{"formula": "Ba2YFe3O8", "sg": "P4/mmm", "xc": "Boltzmann equation in r2SCAN+U", "coherence fraction κC/κL at 300 K (r2SCAN+U, BTE) [%]": 10.91, "average frequency-normalised phonon broadening at 300 K from r2SCAN+U Boltzmann transport calculations [%]": 3.24}
{"formula": "Sr2CuAs2O8", "sg": "C2/m", "xc": "Boltzmann equation in r2SCAN+U", "coherence fraction κC/κL at 300 K (r2SCAN+U, BTE) [%]": 6.00, "average frequency-normalised phonon broadening at 300 K from r2SCAN+U Boltzmann transport calculations [%]": 2.40}
{"formula": "BiCrO3", "sg": "Pnma", "xc": "Boltzmann equation in r2SCAN+U", "coherence fraction κC/κL at 300 K (r2SCAN+U, BTE) [%]": 30.46, "mean fractional phonon linewidth ⟨Γ/ω⟩ at T = 300 K from r²SCAN+U [%]": 5.8}
{"formula": "MnPt3O6", "sg": "Cmmm", "xc": "Boltzmann equation in r2SCAN+U", "coherence fraction κC/κL at 300 K (r2SCAN+U, BTE) [%]": 0.54, "average frequency-normalised phonon broadening at 300 K from r2SCAN+U Boltzmann transport calculations [%]": 0.77}
{"formula": "Ba3Fe2O6", "sg": "I4/mmm", "xc": "Boltzmann equation in r2SCAN+U", "coherence fraction κC/κL at 300 K (r2SCAN+U, BTE) [%]": 7.68, "mean fractional phonon linewidth ⟨Γ/ω⟩ at T = 300 K from r²SCAN+U [%]": 3.1}
{"formula": "copper(II) molybdate-III", "sg": "P-1", "xc": "Boltzmann equation in r2SCAN+U", "coherence fraction κC/κL at 300 K (r2SCAN+U, BTE) [%]": 6.86, "mean fractional phonon linewidth ⟨Γ/ω⟩ at T = 300 K from r²SCAN+U [%]": 2.1}